Simulation summary

amorphous HfO2 surface with an OH density of 6.7 nm⁻², bis(ethylcyclopentadienyl)ruthenium adsorbed on a full inhibitor layer of butylphosphonic acid (bound by BuPO3H2 + OH* → PC4H10O3* + H2O; 3.3 per nm²), 1.19 nm² cell by ωB97M-V//r2SCAN+rVV10 (remark: not checked against measurements; one patch of a glass that a learned potential made) => molecular adsorption energy (negative if bound) -0.93 eV
Mo (110), bare, MoO2Cl2 adsorbed on a full inhibitor layer of 1,2,4-triazole (bound by triazole → C2H3N3*; 2.6 per nm²), less one molecule per cell,, 1.54 nm² cell by optB88-vdW//r2SCAN+rVV10 (remark: not checked against measurements) => molecular adsorption energy (negative if bound) -4.61 eV
Ir (111), bare, H2 adsorbed, 1.02 nm² cell by rev-vdW-DF2//r2SCAN+rVV10 (remark: this method missed its lab check on desorption) => molecular adsorption energy (negative if bound) -0.04 eV
amorphous SiO2 surface with an OH density of 4.1 nm⁻², bis(cyclopentadienyl)cobalt adsorbed on a full inhibitor layer of acetic acid (bound by AcOH + OH* → C2H3O2* + H2O; 3.4 per nm²), less one molecule per cell,, 1.45 nm² cell by optB88-vdW//r2SCAN+rVV10 (remark: not checked against measurements; one patch of a glass that a learned potential made; the slab has a lower form) => molecular adsorption energy (negative if bound) -0.84 eV
Cu (111), bare, MoCl5 adsorbed on a full inhibitor layer of acetylacetone (enol) (bound by Hacac → C5H7O2* + ½ H2; 2.7 per nm²), 1.48 nm² cell by r2SCAN+rVV10 (remark: not checked against measurements; the inhibitors move aside, over an unknown barrier) => molecular adsorption energy (negative if bound) -4.28 eV
Si(100)-(2×1), with one H on each dimer atom, trichloro(cyclopentadienyl)hafnium adsorbed, 1.18 nm² cell by optB88-vdW//r2SCAN+rVV10 (remark: not checked against measurements) => molecular adsorption energy (negative if bound) -0.63 eV
Ru (0001), bare, HfCl4 adsorbed on a full inhibitor layer of benzaldehyde (bound by benzaldehyde → C7H5O* + ½ H2; 2.5 per nm²), 1.57 nm² cell by rev-vdW-DF2//r2SCAN+rVV10 (remark: not checked against measurements; the inhibitors move aside, over an unknown barrier) => molecular adsorption energy (negative if bound) -1.03 eV
amorphous TiO2 with 4.1 OH per nm², carrying the product of O-H* + MoF6 → O-MoF5* + HF (with that O pulled off the surface in the product's settled form), H2 adsorbed, 1.46 nm² cell by HSE06-D3(BJ)//r2SCAN+rVV10 (remark: not checked against measurements; one patch of a glass that a learned potential made; the precursor's own reaction is doubtful; the reference surface relaxed to a lower form) => molecular adsorption energy (negative if bound) -0.04 eV
unpassivated (010)-oriented NiSi (Pnma axes, with b the smallest lattice constant), HfCl4 adsorbed on a full inhibitor layer of aniline (bound by aniline → C6H6N* + H*; 2.7 per nm²), less one molecule per cell,, 1.13 nm² cell by optB88-vdW//r2SCAN+rVV10 (remark: not checked against measurements; the slab has a lower form) => molecular adsorption energy (negative if bound) -1.36 eV
amorphous Al2O3 surface with an OH density of 7.2 nm⁻², thiophene adsorbed, 1.11 nm² cell by ωB97M-V//r2SCAN+rVV10 (remark: not checked against measurements; includes a surface proton's move; one patch of a glass that a learned potential made; the slab has a lower form) => molecular adsorption energy (negative if bound) -0.77 eV
clean (100) surface of TiN, tricarbonyl(trimethylenemethane)ruthenium adsorbed on a full inhibitor layer of trichloro(propyl)silane (bound by Si(nPr)Cl3 → SiC3H7Cl2* + Cl*; 1.7 per nm²), less one molecule per cell,, 1.78 nm² cell by r2SCAN+rVV10 (remark: not checked against measurements; its electronic state is in doubt) => molecular adsorption energy (negative if bound) -1.28 eV
W (110), bare, MoO2Cl2 adsorbed on a full inhibitor layer of (dimethylamino)trimethylsilane (bound by SiMe3(NMe2) → SiC5H14N* + ½ H2; 2.0 per nm²), 1.48 nm² cell by rev-vdW-DF2//r2SCAN+rVV10 (remark: not checked against measurements) => molecular adsorption energy (negative if bound) -1.47 eV
AlN(0001) with 3/4 ML NH2 and 1/4 ML NH3 on the top-layer Al atoms, HfCl4 adsorbed, 1.00 nm² cell by optB88-vdW//r2SCAN+rVV10 (remark: not checked against measurements; the polar slab has an unscreened field) => molecular adsorption energy (negative if bound) -1.54 eV
amorphous Si3N4 with 4.3 NH2 and 4.3 NH per nm², HfCl4 adsorbed on a full inhibitor layer of pivalic acid (bound by tBuCOOH + NH2* → C5H9O2* + NH3; 3.4 per nm²), 1.16 nm² cell by HSE06-D3(BJ)//r2SCAN+rVV10 (remark: not checked against measurements; one patch of a glass that a learned potential made; the slab has a lower form) => molecular adsorption energy (negative if bound) -0.45 eV
GaN(0001) with 3/4 ML OH and 1/4 ML H2O on the top-layer Ga atoms, butanethiol adsorbed, 1.05 nm² cell by optB88-vdW//r2SCAN+rVV10 (remark: not checked against measurements; the polar slab has an unscreened field; the slab has a lower form) => molecular adsorption energy (negative if bound) -0.75 eV
Co (0001), bare, tetrakis(dimethylamido)hafnium adsorbed on a full inhibitor layer of ethanol (bound by EtOH → C2H5O* + ½ H2; 5.4 per nm²), 1.47 nm² cell by rev-vdW-DF2//r2SCAN+rVV10 (remark: not checked against measurements) => molecular adsorption energy (negative if bound) -0.58 eV
amorphous Ta2O5 with 4.7 OH per nm², tricarbonyl(trimethylenemethane)ruthenium adsorbed on a full inhibitor layer of butanethiol (bound by BuSH + OH* → C4H9S* + H2O; 3.1 per nm²), 1.27 nm² cell by rev-vdW-DF2//r2SCAN+rVV10 (remark: not checked against measurements; one patch of a glass that a learned potential made; the slab has a lower form) => molecular adsorption energy (negative if bound) -0.55 eV
hydroxylated (-111) surface of monoclinic ZrO2, with 4.5 bridging OH groups per nm², HfCl4 adsorbed on a full inhibitor layer of trimethoxy(propyl)silane (bound by Si(nPr)(OMe)3 + H* → SiC5H13O2* + CH4O; 2.3 per nm²), less one molecule per cell,, 1.33 nm² cell by rev-vdW-DF2//r2SCAN+rVV10 (remark: not checked against measurements) => molecular adsorption energy (negative if bound) -2.72 eV
Pt (111), bare, (benzene)(1,3-cyclohexadiene)ruthenium adsorbed, 1.07 nm² cell by optB88-vdW//r2SCAN+rVV10 (remark: not checked against measurements; a lower, reacted state exists; its electronic state is in doubt) => molecular adsorption energy (negative if bound) -1.50 eV